According to r2SCAN+rVV10, substitutional Fe on the In site (Fe_In) (site 3 of 4) in In4NP2As in P1 (1 out of 16) has a substitutional energy of 1.43 eV. According to HSE06, CsNa2TaS4 in I-42m has a me* of 1.01 m₀. At the r2SCAN level, β-zirconium monosilicide(1 0 0) (5.6 Å thick) shows an average nearest-neighbor distance ⟨dNN⟩ of 2.559 Å, a separation of the film's two opposite outermost atomic planes of 3.977 Å and a smallest interatomic separation of 2.424 Å. According to r2SCAN, TiV2NiSi2(11-20) in R-3m (5.5 Å thick) (remark: doubtful) has a work function of 4.19 eV. At the r2SCAN0 level, Ba2CuF6 in Cmce shows a highest spin moment of any atom of 0.836 Bohr magnetons. According to WC, a (0 1 0) slab of PbS (lead sulphide) in P2_1/m (6.0 Å thick) has an E_vac − E_VBM of 5.14 eV. As measured, PbS (Fm-3m) has an ionisation energy of 5 eV (photoemission threshold). At the PBEsol level, MgScZr2 in P4mm shows a c13 of 56.48 GPa, a c33 of 84.98 GPa, a c44 of 49.88 GPa, a ν_VRH of 0.304, a vL (polycrystal) of 4.814 km/s and a transverse acoustic velocity vT in polycrystalline form of 2.554 km/s. At the LDA level, neutral interstitial Pb (Pb_i) in Pt5PbSi in P4/mmm (pure-element reservoirs, 28-atom supercell) (remark: doubtful: it includes the strain energy of another functional's geometry) shows an E_form of 2.96 eV. According to LDA, LiTaO2(11-20) in P6_3/mmc (4.3 Å thick) (remark: doubtful: it includes the strain energy of another functional's geometry) has a surface energy γ of 2.80 J/m². According to r2SCAN, ScPdIn2(0 0 1) in Cmcm (14.5 Å thick) has an average nearest-neighbor distance ⟨dNN⟩ of 2.779 Å, a separation of the film's two opposite outermost atomic planes of 13.63 Å and a smallest interatomic separation of 2.675 Å. At the PET-OMat-S (machine-learned potential) level, Tl2HfCl4Br2 in C2/m shows a volume per atom of 33.3 Å³ per atom. According to r2SCAN, neutral antisite Fe on the Hf sublattice (Fe_Hf) (site 1 of 2) in Hf3FePt12 in P4/mmm (32 atoms/cell) has a density of electronic states g(E) within roughly 0.4 eV on either side of the Fermi level of 0.514 states/eV per atom, a spin polarization ratio near the Fermi energy of -27.90 %, a net spin magnetization integrated over the cell of 15.04 Bohr magnetons and a highest spin moment of any atom of 3.705 Bohr magnetons. According to PBEsol, a slab model of the (100) surface of CoCu2Al4 (ca. 12 Å thick, in the ordered crystal's own setting, outermost Al sites occupied by In) has a density of electronic states g(E) within roughly 0.2 eV on either side of the Fermi level of 0.536 states/eV per atom. According to rVV10, Sb2S3 (antimony(III) sulfide) in P-1 (remark: doubtful) has a me* of 0.55 m₀. At the r2SCAN level, PbGeTeO6 in P312 shows a theoretical smallest direct gap of 3.076 eV. At the MACE-MPA-0 (machine-learned potential) level, InGa3Se4 in Pm-3m shows an E_form of -0.40 eV atom⁻¹. At the BEEF-vdW level, neutral interstitial S (S_i) in TaW3S7Te in P3m1 (pure-element reservoirs, 36-atom supercell) (remark: doubtful: it includes the strain energy of another functional's geometry) shows an E_form of 0.46 eV. According to r2SCAN, neutral antisite Pt on the Se sublattice (Pt_Se) in La2PtSe in P6_3/mmc (32 atoms/cell) has a density of electronic states g(E) within roughly 0.4 eV on either side of the Fermi level of 0.649 states/eV per atom. At the r2SCAN level, Ta4Rh5In in P4/mmm shows a theoretical band gap of 0.00 eV. At the vdW-DF3-opt1 level, substitutional In on the Ge site (In_Ge) (site 4 of 4) in Sn5Ge7 in P-4m2 (1 out of 14) shows a density of electronic states g(E) within roughly 0.4 eV on either side of the Fermi level of 0.167 states/eV per atom. At the MACE-MPA-0 (machine-learned potential) level, a neutral Rb vacancy in RbMnCl2Br in I4/mcm (40-atom cell, from the pure elements) shows an E_form of 3.20 eV. According to rev-vdW-DF2, In6TeS3Se2 in Cm has a me* of 0.08 m₀. According to LDA, the (001) surface of YBiO4 in P2/c (8.2 Å film) (remark: doubtful: it includes the strain energy of another functional's geometry) has a surface energy γ of 1.44 J/m². At the HSE06 level, substitutional Se on the P site (Se_P) (next to 6 Rh and 3 Ti) in TiRhP in P31m (1 out of 9) shows a substitutional energy of 1.33 eV. At the r2SCAN level, neutral interstitial C (C_i) in Cs2LiCoC6N6 in Fm-3m (32 atoms/cell) (remark: doubtful: two programs disagree under PBEsol) shows a highest spin moment of any atom of 1.460 Bohr magnetons. According to HSE06, a neutral Se vacancy in a sheet of ScSeCl (36-atom cell) has an E_vac − E_VBM of 4.64 eV. At the PBEsol level, PtAu(10-10) in P6_3/mmc (12.1 Å thick) shows a surface energy γ of 1.26 J/m². At the r2SCAN level, Ga substituting for B (site 2 of 2) in Al2B3N5 in Imm2 (1 in 15) shows a substitutional energy of 1.43 eV. According to r2SCAN, B2 CoGa in Pm-3m has a density of electronic states g(E) within roughly 0.4 eV on either side of the Fermi level of 0.579 states/eV per atom. According to PBEsol, substitutional Pd on the Ir site (Pd_Ir) (site 2 of 3) in Sc3Ir2Ni in P-3m1 (1 out of 12) has a density of electronic states g(E) within roughly 0.4 eV on either side of the Fermi level of 0.507 states/eV per atom. At the PBEsol level, La6In2N(1 1 1) in Fm-3m (5.8 Å thick) shows a theoretical band gap of 0.00 eV. At the r2SCAN+D3(BJ)-ATM level, substitutional Bi on the Te site (Bi_Te) in chalcopyrite copper indium telluride (1 out of 16) (remark: doubtful: the moment doesn't fit the electron count, so bands are partly filled on this k-mesh) shows a net spin magnetization integrated over the cell of 0.750 Bohr magnetons and a highest spin moment of any atom of 0.113 Bohr magnetons.